Compound; Symmetry; Functional; Maximum on-site magnetic moment [Bohr magnetons]; Js [T]; Absolute value of the spin polarization at EF [%]; Ferromagnetic stabilization energy relative to the lowest competing magnetic order [meV per magnetic atom]
Fe3Pt13; Amm2; r2SCAN; 3.49; 0.74; 31; 21